Calculated properties

The neutral point defect Ga_Cr in CrGa3 intermetallic in P42/mnm, No. 136 (32 atoms per supercell) was studied in PBEsol (remark: doubtful: the moment doesn't fit the electron count, so bands are partly filled on this k-mesh), where its computed energy gap between occupied and unoccupied states equals 0.000 eV.

The neutral point defect v_Sn (next to 1 Ge and 3 Si) in ordered Sn0.1875Ge0.1875Si0.625 in Cm, No. 8 (32 atoms per supercell) was studied in HSE06, where its computed energy gap between occupied and unoccupied states equals 0.000 eV.

Within TM, Ga5AlN4As2 in Cm, No. 8 is found to have a computed energy gap between occupied and unoccupied states of 0.000 eV.

A neutral O vacancy in CdFe2O4 in I41/amd (28-atom cell) was studied in PBEsol (remark: doubtful: the moment doesn't fit the electron count, so bands are partly filled on this k-mesh), where its computed energy gap between occupied and unoccupied states equals 0.000 eV.

Fe substituting for Ge in Ba2GeSe4 in P21/m (1 in 4) was studied in SOGGA, where its computed energy gap between occupied and unoccupied states equals 0.193 eV.

The neutral point defect v_F in strontium hexafluorogermanate (SrGeF6) in R-3, No. 148 (32 atoms per supercell) was studied in DD-PBE0, where its computed energy gap between occupied and unoccupied states equals 5.680 eV, its total spin moment per cell equals 1 μB and its highest spin magnetic moment among all atomic sites equals 0.212 μB.

The neutral point defect v_Ga (site 4 of 8) in Ga8P2As3Sb3 in Pm, No. 6 (32 atoms per supercell) was studied in LDA, where its computed energy gap between occupied and unoccupied states equals 0.000 eV.

Within optB86b-vdW, the neutral point defect v_Cd in magnesium cadmium zinc telluride (Mg3Cd2ZnTe6) in P-4m2, No. 115 (48 atoms per supercell) is found to have a computed energy gap between occupied and unoccupied states of 0.000 eV.